{"compound": "BC2N", "space_group": "R3m", "system": "carriers: holes", "method": "full matrix elements in PBEsol, on HSE06's bands", "μh from full matrix elements [cm²/(V s)]": 1500}
{"compound": "ordered W0.5Mo0.5Se2", "space_group": "P-6m2", "system": "carriers: holes", "method": "full matrix elements in PBEsol, on HSE06's bands", "μh from full matrix elements [cm²/(V s)]": 1100}
{"compound": "WMoSe2S2", "space_group": "P-6m2", "system": "carriers: holes", "method": "full matrix elements in PBEsol, on HSE06's bands", "μh from full matrix elements [cm²/(V s)]": 680}